Task: estimate the rev-vdW-DF2 result for SnIBr2 [C2/m] (-1% biaxial strain in the (001) plane).
Answer: energy relative to the unstrained cell 0.666 meV/atom and mean in-plane stress, positive in tension -0.213 GPa